Task: estimate the scalar-relativistic MP2 result for the As + Ir system (two neutral atoms in free space) (lowest-energy state found, with respect to the isolated atoms) (remark: not checked against measurements; lacks spin-orbit coupling, which matters here).
Answer: energy relative to the separated atoms at R = 1.6 Å 5.349 eV, energy relative to the separated atoms at R = 1.8 Å -2.381 eV and energy relative to the separated atoms at R = 2 Å -4.786 eV

Q: What does scalar-relativistic CCSD(T) give for the He + Sc system (two neutral atoms in free space) (lowest-energy state found, with respect to the isolated atoms) (remark: not checked against measurements)?
A: The energy relative to the separated atoms at R = 0.6 Å is 79.50 eV, the energy relative to the separated atoms at R = 0.7 Å is 51.37 eV, the energy relative to the separated atoms at R = 0.8 Å is 34.74 eV, the energy relative to the separated atoms at R = 0.9 Å is 23.81 eV, the energy relative to the separated atoms at R = 1 Å is 16.22 eV and the energy relative to the separated atoms at R = 1.1 Å is 10.93 eV.

Task: estimate the scalar-relativistic ωB97M-V result for the Be + In system (two neutral atoms in free space) (lowest-energy state found, with respect to the isolated atoms) (remark: not checked against measurements).
Answer: energy relative to the separated atoms at R = 0.125 Å 8974.6 eV, energy relative to the separated atoms at R = 0.15 Å 6532.3 eV, energy relative to the separated atoms at R = 0.2 Å 3880.3 eV, energy relative to the separated atoms at R = 0.25 Å 2475.7 eV, energy relative to the separated atoms at R = 0.3 Å 1635.2 eV and energy relative to the separated atoms at R = 0.35 Å 1118.9 eV

Task: estimate the scalar-relativistic MP2 result for the Sr + Sb system (two neutral atoms in free space) (lowest-energy state found, with respect to the isolated atoms) (remark: not checked against measurements).
Answer: energy relative to the separated atoms at R = 2.6 Å 0.002 eV